compound  case  functional  remark  result
amorphous In-Ga oxide (In:Ga = 1:1)  O vacancy (charge +1; the missing O was bonded to 2 In and 1 Ga; nearest metals In at 2.0 Å, Ga at 3.1 Å, In at 3.1 Å, Ga at 3.2 Å and Ga at 3.2 Å)  LAK on r2SCAN geometries  not checked against measurements; a learned potential made the glass; this form is never the stable one in HSE06  overall ESR hyperfine broadening from In, Ga and H nuclei (standard deviation σ) 806.5 mT; rms width of the whole ESR spectrum from In, Ga and H hyperfine coupling with the dominant nucleus omitted 14.7 mT; fractional spin participation ratio in a supercell of approximately 180 atoms 0.019
In-Ga-Zn oxide (amorphous, 1:1:4 metal atomic ratio)  interstitial H (charge 0; as H on metal; nearest metals Zn at 1.7 Å, Zn at 2.0 Å, Zn at 3.0 Å, Zn at 3.2 Å and In at 3.3 Å)  r²SCAN  not checked against measurements; a learned potential made the glass; the structure isn't a minimum in HSE06; this form is never the stable one in HSE06  overall ESR hyperfine broadening from In, Ga and H nuclei (standard deviation σ) 15.3 mT; rms width of the whole ESR spectrum from In, Ga and H hyperfine coupling with the dominant nucleus omitted 2.9 mT; fractional spin participation ratio in a supercell of approximately 160 atoms 0.043
amorphous InGaZnO<sub>4</sub> (a-InGaZnO<sub>4</sub>)  O vacancy (charge +1; the missing O was bonded to 1 In, 2 Ga and 1 Zn; nearest metals Ga at 2.0 Å, In at 2.4 Å, Ga at 2.5 Å, Ga at 2.8 Å and Zn at 2.9 Å)  HSE06 on r2SCAN geometries  not checked against measurements; a learned potential made the glass; it may ionize in a larger cell; this form is never the stable one in HSE06  overall ESR hyperfine broadening from In, Ga and H nuclei (standard deviation σ) 98.7 mT; rms width of the whole ESR spectrum from In, Ga and H hyperfine coupling with the dominant nucleus omitted 26.3 mT; fractional spin participation ratio in a supercell of approximately 170 atoms 0.032
In-Ga-Zn oxide (amorphous, 2:3:1 metal atomic ratio)  O vacancy (charge +1; the missing O was bonded to 1 In and 2 Ga; nearest metals Ga at 1.8 Å, In at 2.3 Å, Ga at 2.6 Å, Ga at 3.4 Å and Ga at 3.8 Å)  r²SCAN  not checked against measurements; a learned potential made the glass; this form is never the stable one in HSE06  overall ESR hyperfine broadening from In, Ga and H nuclei (standard deviation σ) 106.7 mT; rms width of the whole ESR spectrum from In, Ga and H hyperfine coupling with the dominant nucleus omitted 40.1 mT; fractional spin participation ratio in a supercell of approximately 170 atoms 0.030
amorphous In-Ga-Zn oxide (In:Ga:Zn = 1:3:2)  O vacancy holding one H (charge 0; as H on metal; the missing O was bonded to 1 In, 1 Ga and 1 Zn; nearest metals Zn at 1.9 Å, In at 2.2 Å, Ga at 2.9 Å, Zn at 3.3 Å and Zn at 3.7 Å)  HSE06 on r2SCAN geometries  not checked against measurements; a learned potential made the glass; this form is never the stable one in HSE06  overall ESR hyperfine broadening from In, Ga and H nuclei (standard deviation σ) 300.2 mT; rms width of the whole ESR spectrum from In, Ga and H hyperfine coupling with the dominant nucleus omitted 21.4 mT; fractional spin participation ratio in a supercell of approximately 170 atoms 0.046
amorphous Ga-Zn oxide (Ga:Zn = 1:1)  O vacancy holding one H (charge 0; as H on metal; the missing O was bonded to 2 Ga and 1 Zn; nearest metals Ga at 1.6 Å, Ga at 2.0 Å, Zn at 2.2 Å, Ga at 3.3 Å and Ga at 3.5 Å)  LAK on r2SCAN geometries  not checked against measurements; a learned potential made the glass; it may ionize in a larger cell; this form is never the stable one in HSE06  overall ESR hyperfine broadening from In, Ga and H nuclei (standard deviation σ) 153.8 mT; rms width of the whole ESR spectrum from In, Ga and H hyperfine coupling with the dominant nucleus omitted 7.4 mT; fractional spin participation ratio in a supercell of approximately 160 atoms 0.026
amorphous GaZnO_x (Ga/Zn = 5/1)  O vacancy (charge +1; the missing O was bonded to 3 Ga and 1 Zn; nearest metals Ga at 1.6 Å, Ga at 1.9 Å, Zn at 2.6 Å, Ga at 2.8 Å and Ga at 3.6 Å)  HSE06 on r2SCAN geometries  not checked against measurements; a learned potential made the glass; this form is never the stable one in HSE06  overall ESR hyperfine broadening from In, Ga and H nuclei (standard deviation σ) 49.4 mT; rms width of the whole ESR spectrum from In, Ga and H hyperfine coupling with the dominant nucleus omitted 26.9 mT; fractional spin participation ratio in a supercell of approximately 170 atoms 0.039
In-Ga-Zn oxide (amorphous, 1:1:2 metal atomic ratio)  O vacancy (charge +1; the missing O was bonded to 1 In, 1 Ga and 2 Zn; nearest metals Zn at 1.8 Å, In at 2.0 Å, Zn at 2.3 Å, Ga at 2.5 Å and Zn at 3.2 Å)  HSE06 on r2SCAN geometries  not checked against measurements; a learned potential made the glass; it may ionize in a larger cell; this form is never the stable one in HSE06  overall ESR hyperfine broadening from In, Ga and H nuclei (standard deviation σ) 270.4 mT; rms width of the whole ESR spectrum from In, Ga and H hyperfine coupling with the dominant nucleus omitted 17.6 mT; fractional spin participation ratio in a supercell of approximately 160 atoms 0.057
In-Ga-Zn oxide (amorphous, 2:1:3 metal atomic ratio)  interstitial H (charge 0; as H on metal; nearest metals Zn at 1.6 Å, Zn at 1.7 Å, Zn at 1.9 Å, Zn at 3.2 Å and Zn at 3.2 Å)  HSE06 on r2SCAN geometries  not checked against measurements; a learned potential made the glass; the structure isn't a minimum in HSE06; this form is never the stable one in HSE06  overall ESR hyperfine broadening from In, Ga and H nuclei (standard deviation σ) 14.9 mT; rms width of the whole ESR spectrum from In, Ga and H hyperfine coupling with the dominant nucleus omitted 10.9 mT; fractional spin participation ratio in a supercell of approximately 160 atoms 0.055
In-Ga-Zn oxide (amorphous, 5:1:3 metal atomic ratio)  O vacancy (charge +1; the missing O was bonded to 2 In and 2 Zn; nearest metals Zn at 2.0 Å, Zn at 2.0 Å, In at 2.5 Å, In at 2.7 Å and Zn at 2.8 Å)  LAK on r2SCAN geometries  not checked against measurements; a learned potential made the glass; it may ionize in a larger cell; this form is never the stable one in HSE06  overall ESR hyperfine broadening from In, Ga and H nuclei (standard deviation σ) 18.7 mT; rms width of the whole ESR spectrum from In, Ga and H hyperfine coupling with the dominant nucleus omitted 15.5 mT; fractional spin participation ratio in a supercell of approximately 170 atoms 0.064
In-Ga-Zn oxide (amorphous, 2:1:1 metal atomic ratio)  O vacancy (charge +1; the missing O was bonded to 3 In and 1 Zn; nearest metals Zn at 1.9 Å, In at 2.0 Å, In at 2.4 Å, In at 2.7 Å and Zn at 3.5 Å)  LAK on r2SCAN geometries  not checked against measurements; a learned potential made the glass; this form is never the stable one in HSE06  overall ESR hyperfine broadening from In, Ga and H nuclei (standard deviation σ) 213.7 mT; rms width of the whole ESR spectrum from In, Ga and H hyperfine coupling with the dominant nucleus omitted 8.4 mT; fractional spin participation ratio in a supercell of approximately 170 atoms 0.057
amorphous In-Ga-Zn oxide (In:Ga:Zn = 4:1:1)  O vacancy holding one H (charge 0; as H on metal; the missing O was bonded to 1 In and 2 Ga; nearest metals In at 1.9 Å, Zn at 2.0 Å, In at 2.4 Å, In at 2.5 Å and Ga at 3.4 Å)  LAK on r2SCAN geometries  not checked against measurements; a learned potential made the glass; the structure isn't a minimum in HSE06; this form is never the stable one in HSE06  overall ESR hyperfine broadening from In, Ga and H nuclei (standard deviation σ) 367.3 mT; rms width of the whole ESR spectrum from In, Ga and H hyperfine coupling with the dominant nucleus omitted 8.6 mT; fractional spin participation ratio in a supercell of approximately 170 atoms 0.041